Calculated properties

Task: estimate the WC result for CaPd2Sn (R-3m, rhombohedral) (under uniaxial strain of +4.5% in the [1-100] direction).
Answer: DOS within ~0.2 eV of EF 0.504 states/eV per atom and average vF 6.965 10⁵ m/s

Task: estimate the WC result for NbPdGe (P-6m2, hexagonal) (fixed HfPdGe cell).
Answer: DOS within ~0.2 eV of EF 0.742 states/eV per atom and average vF 2.864 10⁵ m/s